Calculated properties

At the LDA level, cubic VNi7 (space group Fm-3m, no. 225) ((001) plane strained biaxially by +2%) (remark: doubtful) shows a mean atomic volume of 10.4 Å3/atom.